amorphous In-Ga oxide (In:Ga = 1:2), O atom (bonded to 1 In and 3 Ga; 3.86 Å from the defect) at an O vacancy holding two H (charge +2; as one H on metal and a hydroxyl; the missing O was bonded to 1 In and 2 Ga; nearest metals Ga at 1.8 Å, In at 2.1 Å, Ga at 2.2 Å, In at 3.3 Å and Ga at 3.6 Å)
functional: HSE06 on r2SCAN geometries
remark: such values missed their lab check; a learned potential made the glass; the structure isn't a minimum in HSE06
nuclear quadrupole coupling constant C_Q of ¹⁷O: 4.53 MHz

amorphous In-Ga-Zn oxide (In:Ga:Zn = 3:1:2), O atom (bonded to 1 In, 1 Ga and 1 Zn at 1.82 to 2.25 Å), defect-free, quenched sample 4
functional: r2SCAN with semicore states
remark: such values missed their lab check; a learned potential made the glass
nuclear quadrupole coupling constant C_Q of ¹⁷O: 5.18 MHz

a-InGaZnO4 at a low density of 5.53 g/cm³, O atom (bonded to 1 In, 1 Ga and 1 Zn at 1.81 to 2.07 Å), quenched structure 2, no defects
functional: r2SCAN
remark: such values missed their lab check; a learned potential made the glass
nuclear quadrupole coupling constant C_Q of ¹⁷O: 4.89 MHz
EFG tensor asymmetry: 0.68

amorphous In-Ga oxide (In:Ga = 1:5), O atom (bonded to 3 Ga; 2.58 Å from the defect) at an O vacancy (charge 0; the missing O was bonded to 3 Ga; nearest metals Ga at 1.5 Å, Ga at 1.6 Å, Ga at 2.2 Å, Ga at 3.5 Å and Ga at 3.9 Å)
functional: LAK on r2SCAN geometries
remark: such values missed their lab check; a learned potential made the glass
nuclear quadrupole coupling constant C_Q of ¹⁷O: 5.67 MHz

amorphous In-Ga-Zn oxide (In:Ga:Zn = 1:1:2), O atom (bonded to 2 In and 2 Zn; 3.00 Å from the defect) at an O vacancy holding two H (charge +2; as one H on metal and a hydroxyl; the missing O was bonded to 1 In, 1 Ga and 2 Zn; nearest metals In at 2.0 Å, Zn at 2.2 Å, Zn at 2.4 Å, Ga at 2.6 Å and Zn at 3.5 Å)
functional: LAK on r2SCAN geometries
remark: such values missed their lab check; a learned potential made the glass; includes a lasting rearrangement of the glass
nuclear quadrupole coupling constant C_Q of ¹⁷O: 1.11 MHz

a-InZnO (In:Zn = 1:3), O atom (bonded to 4 In; 3.63 Å from the defect) at interstitial H (charge +1; as a hydroxyl; nearest metals Zn at 2.4 Å, Zn at 2.5 Å, Zn at 2.6 Å, In at 2.7 Å and Zn at 2.8 Å)
functional: r2SCAN
remark: such values missed their lab check; a learned potential made the glass; includes a lasting rearrangement of the glass
nuclear quadrupole coupling constant C_Q of ¹⁷O: 3.49 MHz
EFG tensor asymmetry: 0.58

amorphous indium gallium zinc oxide with an atomic ratio of In:Ga:Zn = 2:1:2, O atom (bonded to 1 In, 1 Ga and 2 Zn; to 1 Ga and 2 Zn without the defect; 2.64 Å from the defect) at interstitial H (charge -1; as H on metal; nearest metals Zn at 1.8 Å, In at 1.8 Å, Zn at 3.0 Å, Ga at 3.0 Å and In at 3.0 Å)
functional: r2SCAN
remark: such values missed their lab check; a learned potential made the glass; usually not the lowest form at this charge; includes a lasting rearrangement of the glass; the sign means little, as η is near 1
nuclear quadrupole coupling constant C_Q of ¹⁷O: 3.90 MHz
EFG tensor asymmetry: 0.92

amorphous In-Ga-Zn oxide (In:Ga:Zn = 10:1:1), O atom (bonded to 4 In at 2.13 to 2.39 Å), defect-free, quenched sample 4
functional: LAK on r2SCAN geometries
remark: such values missed their lab check; a learned potential made the glass
nuclear quadrupole coupling constant C_Q of ¹⁷O: 1.12 MHz

a-InZnO (In:Zn = 5:1), O atom (bonded to 2 In and 1 Zn; to 3 In and 1 Zn without the defect; 3.23 Å from the defect) at interstitial H (charge +1; as a hydroxyl; nearest metals Zn at 2.2 Å, In at 2.5 Å, In at 2.5 Å, Zn at 2.7 Å and In at 2.8 Å)
functional: HSE06 on r2SCAN geometries
remark: such values missed their lab check; a learned potential made the glass
nuclear quadrupole coupling constant C_Q of ¹⁷O: 4.91 MHz

a-InZnO (In:Zn = 2:1), O atom (bonded to 2 In and 1 Zn at 1.89 to 2.09 Å), quenched structure 2, no defects
functional: r2SCAN
remark: such values missed their lab check; a learned potential made the glass
nuclear quadrupole coupling constant C_Q of ¹⁷O: 5.17 MHz
EFG tensor asymmetry: 0.16

amorphous In-Ga-Zn oxide (In:Ga:Zn = 5:1:3), O atom (bonded to 3 In and 1 Zn; 3.82 Å from the defect) at interstitial H (charge -1; as a hydroxyl; nearest metals In at 2.4 Å, In at 2.6 Å, In at 2.6 Å, Ga at 2.7 Å and In at 3.0 Å)
functional: r2SCAN
remark: such values missed their lab check; a learned potential made the glass; the structure isn't a minimum in HSE06; it may ionize in a larger cell; metals trap two of the electrons, and in HSE06 such forms are almost never as stable as charge +1
nuclear quadrupole coupling constant C_Q of ¹⁷O: -1.66 MHz
EFG tensor asymmetry: 0.29

a-InGaO (In:Ga = 3:1), O atom (bonded to 4 In at 2.11 to 2.28 Å), quenched structure 4, no defects
functional: r2SCAN
remark: such values missed their lab check; a learned potential made the glass
nuclear quadrupole coupling constant C_Q of ¹⁷O: -1.93 MHz
EFG tensor asymmetry: 0.87

amorphous indium gallium zinc oxide with an atomic ratio of In:Ga:Zn = 4:1:1, O atom (bonded to 3 In and 1 Ga; to 2 In and 1 Ga without the defect; 3.72 Å from the defect) at interstitial H (charge +1; as a hydroxyl; nearest metals In at 2.7 Å, In at 2.8 Å, In at 2.9 Å, In at 3.0 Å and In at 3.1 Å)
functional: LAK on r2SCAN geometries
remark: such values missed their lab check; a learned potential made the glass; includes a lasting rearrangement of the glass
nuclear quadrupole coupling constant C_Q of ¹⁷O: 3.22 MHz

amorphous Ga2O3, O atom (bonded to 3 Ga; 2.78 Å from the defect) at an O vacancy holding one H (charge +1; as H on metal; the missing O was bonded to 3 Ga; nearest metals Ga at 1.8 Å, Ga at 2.0 Å, Ga at 2.3 Å, Ga at 3.1 Å and Ga at 3.2 Å)
functional: r2SCAN
remark: such values missed their lab check; a learned potential made the glass
nuclear quadrupole coupling constant C_Q of ¹⁷O: 5.34 MHz
EFG tensor asymmetry: 0.50

amorphous indium gallium zinc oxide with an atomic ratio of In:Ga:Zn = 2:1:1, O atom (bonded to 1 In and 2 Ga; 2.87 Å from the defect) at an O vacancy (charge 0; the missing O was bonded to 1 In, 1 Ga and 1 Zn; nearest metals Ga at 1.5 Å, In at 1.7 Å, Zn at 2.0 Å, Ga at 3.1 Å and Zn at 3.5 Å)
functional: r2SCAN
remark: such values missed their lab check; a learned potential made the glass
nuclear quadrupole coupling constant C_Q of ¹⁷O: 5.75 MHz
EFG tensor asymmetry: 0.48

a-InGaO (In:Ga = 1:1), O atom (bonded to 3 In; to 4 In and 1 Ga without the defect; 3.53 Å from the defect) at an O vacancy holding two H (charge +2; as one H on metal and a hydroxyl; the missing O was bonded to 1 In and 2 Ga; nearest metals Ga at 1.8 Å, Ga at 1.9 Å, In at 2.4 Å, Ga at 3.4 Å and In at 3.8 Å)
functional: HSE06 on r2SCAN geometries
remark: such values missed their lab check; a learned potential made the glass
nuclear quadrupole coupling constant C_Q of ¹⁷O: 5.67 MHz